Computed values

* HfO2 (Pca21), C on O's site next to Si on Hf's site, charge -1, spin 1/2, on the O site with 4 Hf at a mean 2.18 Å, about C1 symmetry, nucleus: Hf with 6 O at 2.04 to 2.25 Å and 1 C at 2.32 Å, 2.32 Å from the atom with the most spin: r2SCAN on HSE06 geometries (remark: this charge is never the stable one; the electron may be partly the host's own; the isotropic part lacks core polarization) isotropic ¹⁷⁷Hf hyperfine coupling a 34.5 MHz, axial ¹⁷⁷Hf hyperfine coupling b (A∥ = a + 2b) 5.50 MHz